{"formula": "TeSe₃", "sg": "P3₁21, #152", "xc": "PBE+D3(BJ)", "remark": "doubtful", "unit-cell edge length a [Å]": 8.281, "lattice parameter c [Å]": 5.353}
{"formula": "face-centered cubic copper", "xc": "GGA-PBE", "unit-cell edge length a [Å]": 3.641, "ρ_calc [g/cm3]": 8.747, "average nearest-neighbour interatomic distance [Å]": 2.574, "closest atom–atom distance [Å]": 2.574, "experiment": "a = 3.6 Å (fcc, 293 K), density = 8.9 g/cm³ (fcc, 298 K)"}
{"formula": "Fe3Pt4Ni5", "sg": "Pmmm", "xc": "r²SCAN", "unit-cell edge length a [Å]": 3.646, "lattice parameter b [Å]": 3.734, "lattice parameter c [Å]": 11.19}
{"formula": "Fe3NiB4", "sg": "Pm", "case": "C substituting for B (site 1 of 4), 6.25% C", "xc": "GGA-PBEsol", "unit-cell edge length a [Å]": 3.949, "lattice parameter b [Å]": 2.926, "lattice parameter c [Å]": 5.317, "average distance from the dopant site to its 2 nearest neighbors [Å]": 1.724, "change in average atomic volume [%]": -0.383}
{"formula": "LiScS₂ (lithium scandium sulfide)", "sg": "P3m1, #156", "case": "As at the S position (site 6 of 6), 1 in 18", "xc": "GGA-PBE", "unit-cell edge length a [Å]": 4.008, "lattice parameter c [Å]": 19.55, "average distance from the dopant site to its 3 nearest neighbors [Å]": 2.629, "change in average atomic volume [%]": -0.030}
{"formula": "CuPt-type InGaAs₂", "xc": "GGA-PBEsol", "unit-cell edge length a [Å]": 4.160, "lattice parameter c [Å]": 20.44}
{"formula": "lithium thiogallate", "sg": "I4̄2d, #122", "xc": "GGA-PBEsol", "unit-cell edge length a [Å]": 5.591, "ρ_calc [g/cm3]": 2.909, "mean interatomic distance between lithium and its 4 nearest neighbouring atoms [Å]": 2.420, "experiment": "LiGaS2 (Pna21): density = 2.94 g/cm³ (calculated X-ray density)"}
{"formula": "GeSb2Te4", "sg": "R3m", "case": "Au substituting for Ge, 1 in 4", "xc": "rev-vdW-DF2", "unit-cell edge length a [Å]": 4.258, "change in average atomic volume [%]": -1.944}